Simulation summary

Compound; System; Method; Remark; Result
O dangling bond (backed by one Si) with added F near the interface of SiO2 on the polar faces of 4H-SiC; 3.3 Å into the amorphous SiO2 from interface 1, the Si face (0001) of 4H-SiC against SiO2; HSE06; "one site in one model; the passivant doesn't stay bonded at the defect; the defect moves or rebonds away from this site; its depth differs with its charge; this method missed its lab check"; isotropic 17O hyperfine parameter at the most spin-polarized atom in charge state +1 -35.4 MHz
In replacing Hf near the interface of an amorphous HfO2 layer on amorphous In3GaZn2O8; d = 0.7 Å from interface 2 into a-HfO2, local coordination 8 × O; HSE06; "one site in one model; this method missed its lab check"; isotropic 17O hyperfine parameter at the most spin-polarized atom in charge state 0 -51.0 MHz
O_i near the o-Hf0.5Zr0.5O2(100)/a-SiO2 interface; 1.0 Å from interface 2 in a-SiO2, bonded to 1 O for q = +2 and to 1 Hf + 1 Si for q = -2; HSE06; "one site in one model; the defect moves or rebonds away from this site; its depth differs with its charge; this method missed its lab check"; isotropic 17O hyperfine parameter at the most spin-polarized atom in charge state -1 -73.3 MHz
Al on Ga's site with added H near the interface of amorphous SiO2 on β-Ga2O3(-201); 2.5 Å into the β-Ga2O3 from interface 1; HSE06; "one site in one model; its depth differs with its charge; this method missed its lab check"; isotropic 17O hyperfine parameter at the most spin-polarized atom in charge state +2 -45.8 MHz